DFT results

SrPaCl$_6$ (space group R-3) by r2SCAN+rVV10 => sizes of spin moments (with spin-orbit coupling, Pa) 0.86 μB, net spin moment (with spin-orbit coupling) 0.93 μB per formula unit
SrGd2PtO5 (space group P4/mbm) by DFT (r2SCAN) => sizes of spin moments (with spin-orbit coupling, Gd) 6.80 μB